## gaseous Ag(hfac)(py), hfac: hexafluoroacetylacetonato, py: pyridine
PBE0-D3(BJ) results
closest Ag-O separation between the central atom and its ligands: 2.119 Å
longest Ag-O bond length, centre to ligand: 2.426 Å
central-atom-to-ligand Ag-N distance: 2.142 Å
q(Ag) of the central atom, IAO: 0.66 e
q(Ag) of the central atom from Bader analysis: 0.64 e

## gaseous Ag(hfac)(PEt3), hfac: hexafluoroacetylacetonato
PBE0-D3(BJ) results
closest Ag-O separation between the central atom and its ligands: 2.180 Å
longest Ag-O bond length, centre to ligand: 2.329 Å
central-atom-to-ligand Ag-P distance: 2.318 Å
q(Ag) of the central atom, IAO: 0.56 e
q(Ag) of the central atom from Bader analysis: 0.46 e